Crystal; System; Method; Remark; Highest zone-center phonon [cm-1]
SnS2; sheet, +3% biaxial strain in its plane; PBE+D3(BJ); without LO-TO splitting; 338